1. TiN (100), bare, hydridodimethylaluminium adsorbed on a full inhibitor layer of butanethiol (bound by BuSH → C4H9S* + ½ H2; 5.6 per nm²), less one molecule per cell,, 1.78 nm² cell: transition-state theory on optB88-vdW//r2SCAN+rVV10 (remark: not checked against measurements; the reference layer relaxed to a lower form; with estimated vibrations) Arrhenius E_a for molecular desorption at 250 °C 1.11 eV, log10 of the rate coefficient for molecular desorption in s⁻¹ at 150 °C 6.6, log10 of the rate coefficient for molecular desorption in s⁻¹ at 250 °C 9.2, log10 of the rate coefficient for molecular desorption in s⁻¹ at 350 °C 10.9
2. amorphous HfO2 with 6.7 OH per nm², H2O adsorbed on a full inhibitor layer of butyl(dimethylamino)dimethylsilane (bound by SiMe2(nBu)(NMe2) + H* → SiC6H15* + C2H7N; 2.5 per nm²), 1.19 nm² cell: transition-state theory on rev-vdW-DF2//r2SCAN+rVV10 (remark: r2SCAN+rVV10 missed its lab check on layers' densities and losses; one patch of a glass that a learned potential made) Arrhenius E_a for molecular desorption at 250 °C 0.84 eV, log10 of the rate coefficient for molecular desorption in s⁻¹ at 150 °C 6.7, log10 of the rate coefficient for molecular desorption in s⁻¹ at 250 °C 8.7, log10 of the rate coefficient for molecular desorption in s⁻¹ at 350 °C 10.0, log10 of the rate coefficient for molecular desorption in s⁻¹ at 450 °C 10.9
3. amorphous SiO2 with 4.1 OH/nm², dicarbonyl(methylcyclopentadienyl)(nitrosyl)molybdenum adsorbed on a full inhibitor layer of (dimethylamino)trimethylsilane (bound by SiMe3(NMe2) + H* → SiC3H9* + C2H7N; 2.8 per nm²), less one molecule per cell,, 1.45 nm² cell: transition-state theory on HSE06-D3(BJ)//r2SCAN+rVV10 (remark: not checked against measurements; one patch of a glass that a learned potential made; the slab has a lower form; with estimated vibrations) Arrhenius E_a for molecular desorption at 250 °C 0.69 eV, log10 of the rate coefficient for molecular desorption in s⁻¹ at 150 °C 9.7, log10 of the rate coefficient for molecular desorption in s⁻¹ at 250 °C 11.3, log10 of the rate coefficient for molecular desorption in s⁻¹ at 350 °C 12.3
4. native cobalt oxide, modelled as wurtzite CoO(0001) with 5.7 bridging OH/nm², dicarbonyl(cyclopentadienyl)(ethyl)ruthenium adsorbed, 1.40 nm² cell: transition-state theory on r2SCAN+rVV10 (remark: not checked against measurements) Arrhenius E_a for molecular desorption at 250 °C 0.77 eV, log10 of the pre-exponential for desorption of the adsorbed molecule without reaction, in s⁻¹, at 250 °C 17.8, log10 of the rate coefficient for molecular desorption in s⁻¹ at 150 °C 8.5, log10 of the rate coefficient for molecular desorption in s⁻¹ at 250 °C 10.3, log10 of the rate coefficient for molecular desorption in s⁻¹ at 350 °C 11.5, log10 of the rate coefficient for molecular desorption in s⁻¹ at 450 °C 12.3